Crystal  Case  Method  Remark  Result
interstitial oxygen close to the interface of SiO2 with the (1-100) face of 4H-SiC  4H-SiC side of interface 2, 5.5 Å deep, C_1Si_1 in the 0 state, Si_4 in the -2 state  HSE06 hybrid DFT  one site in one model; a metastable level; its depth differs with its charge; this method missed its lab check  trap energy ET − EV for the -1/-2 transition, with EV of 4H-SiC 1.61 eV; ε(-1/-2) relative to the conduction band minimum of 4H-SiC, measured downward 1.52 eV; E(-1/-2) − EV, with EV of amorphous SiO2 4.10 eV; depth of the (-1/-2) defect level below the conduction band edge of amorphous SiO2 3.37 eV
substitutional Si on the Sn site in a freestanding puckered SnS monolayer  -  r2SCAN+rVV10  the same atoms are lower as another defect; one charge is never the lowest in HSE06 (negative U); such values missed their lab check  acceptor ionization energy (0/-1) 2.16 eV; transition level ε(0/-1) measured down from the CBM -0.29 eV; charge-state transition energy E(0/-1) on the absolute vacuum scale -2.80 eV